At the r2SCAN level, calcium copper silicide (Ca2Cu2Si) in C2/c shows a density of states within about 0.2 eV of the Fermi level of 0.311 states/eV per atom.
According to r2SCAN, WCr intermetallic in Imma has a density of states within about 0.2 eV of the Fermi level of 0.533 states/eV per atom and a mean Fermi velocity of 5.667 10⁵ m/s.
According to HSE12s, the (001) surface of Y3AlSe2 in Immm (19.0 Å film) has a density of states within about 0.2 eV of the Fermi level of 0.205 states/eV per atom.
According to HISS, the (11-20) surface plane of RhCu2Al3 intermetallic in P-3m1 (8.4 Å thick layer) (remark: doubtful) has a density of states within about 0.2 eV of the Fermi level of 0.286 states/eV per atom.
At the OFR2 level, SnGeSi in Imma shows a density of states within about 0.2 eV of the Fermi level of 0.040 states/eV per atom.
At the vdW-DF3-opt2 level, the (11-20) surface of BaSrZnAl in R3m (8.9 Å film) shows a density of states within about 0.2 eV of the Fermi level of 1.228 states/eV per atom.
According to HSE06, the (10-10) surface plane of hafnium rhodium arsenide (HfRhAs) in P-62m (17.2 Å thick layer) has a density of states within about 0.2 eV of the Fermi level of 0.308 states/eV per atom.
At the HSEsol level, the (101) surface plane of CoGe2 (cobalt digermanide) in I4/mcm (9.4 Å thick layer) shows a density of states within about 0.2 eV of the Fermi level of 0.382 states/eV per atom.
At the HSE06 level, the (100) surface of Ba3Al2GeSi in Imm2 (10.7 Å film) shows a density of states within about 0.2 eV of the Fermi level of 0.721 states/eV per atom.
At the r2SCAN level, CaPd2In7 in I4/mmm shows a density of states within about 0.2 eV of the Fermi level of 0.337 states/eV per atom.
According to PBEsol, the (110) surface plane of Zr4MnRh3 intermetallic in P4/mmm (9.1 Å thick layer) (remark: doubtful) has a density of states within about 0.2 eV of the Fermi level of 0.771 states/eV per atom.
At the N12 level, titanium nickel phosphide (Ti2NiP) in P21/m shows a density of states within about 0.2 eV of the Fermi level of 0.850 states/eV per atom.
At the PBEsol level, the (100) surface of TiB in Cmcm (9.8 Å film) shows a density of states within about 0.2 eV of the Fermi level of 0.543 states/eV per atom.
At the r2SCAN+rVV10 level, the (100) surface plane of Sc4Ru3Co intermetallic in I4/mmm (6.7 Å thick layer) shows a density of states within about 0.2 eV of the Fermi level of 0.727 states/eV per atom, a spin polarisation near the Fermi level of -9.49 % and a largest spin moment on one atom of 1.586 μB.
At the MS0 level, the (100) surface of HfRhSi in Pnma (12.9 Å film) shows a density of states within about 0.2 eV of the Fermi level of 0.542 states/eV per atom.
At the PBEsol level, the (10-10) surface plane of TaMo5 intermetallic in P-3m1 (11.6 Å thick layer) shows a density of states within about 0.2 eV of the Fermi level of 0.733 states/eV per atom.
According to optB86b-vdW, the (001) surface plane of Ni4InSn6 intermetallic in I-42m (4.7 Å thick layer) has a density of states within about 0.2 eV of the Fermi level of 0.644 states/eV per atom.
According to PBEsol, Y2Rh2Au intermetallic in P4/mbm has a density of states within about 0.2 eV of the Fermi level of 0.574 states/eV per atom.
At the LDA level, the (100) surface plane of BaMg2AuAg intermetallic in I4mm (4.5 Å thick layer) (remark: doubtful) shows a density of states within about 0.2 eV of the Fermi level of 0.463 states/eV per atom.
At the LDA level, MnRh2Al in Fm-3m shows a density of states within about 0.2 eV of the Fermi level of 0.613 states/eV per atom, a mean Fermi velocity of 2.006 10⁵ m/s, a spin polarisation near the Fermi level of 86.68 % and a largest spin moment on one atom of 3.420 μB.
At the mTASK level, Sc3HfPd4 intermetallic in R-3m shows a density of states within about 0.2 eV of the Fermi level of 0.542 states/eV per atom.
At the r2SCAN level, Ru3Ir intermetallic in P63/mmc shows a density of states within about 0.2 eV of the Fermi level of 0.841 states/eV per atom.
According to TM, a (100) surface slab of Ti2ZnAl3 intermetallic (roughly 8 angstroms thick, using the ordered phase's crystallographic axes, outermost aluminum atoms replaced by gallium) has a density of states within about 0.2 eV of the Fermi level of 0.622 states/eV per atom.
According to HISS, CoAg3Zn4 intermetallic in P4/mmm has a density of states within about 0.2 eV of the Fermi level of 0.214 states/eV per atom.
According to r2SCAN, the (110) surface plane of Rh2NiAl3 intermetallic in P4/mmm (8.4 Å thick layer) has a density of states within about 0.2 eV of the Fermi level of 0.404 states/eV per atom.
At the BEEF-vdW level, MgZrCo in Cmcm shows a density of states within about 0.2 eV of the Fermi level of 0.680 states/eV per atom.
At the r2SCAN level, the (110) surface plane of La3Cu intermetallic in P4/mmm (10.3 Å thick layer) shows a density of states within about 0.2 eV of the Fermi level of 1.228 states/eV per atom.
At the v2-sregTM level, a (100) surface slab of yttrium palladium silicide (YPd2Si2) (approximately 8 Å thick, with Ni on the outermost Pd sites) (remark: doubtful) shows a density of states within about 0.2 eV of the Fermi level of 0.577 states/eV per atom.
At the HSE06 level, the (11-20) surface of Sc2ZrN2 in R-3m (6.4 Å film) shows a density of states within about 0.2 eV of the Fermi level of 0.377 states/eV per atom.
At the HSE06 level, Hf5MnRh4 intermetallic in P4/mmm (remark: doubtful) shows a density of states within about 0.2 eV of the Fermi level of 0.619 states/eV per atom.
According to r2SCAN, the (100) surface plane of HfAg3 intermetallic in P4/nmm (9.6 Å thick layer) has a density of states within about 0.2 eV of the Fermi level of 0.415 states/eV per atom.
According to PBEsol, the (010) surface plane of RuRhPtAl3 intermetallic in Amm2 (8.3 Å thick layer) has a density of states within about 0.2 eV of the Fermi level of 0.453 states/eV per atom.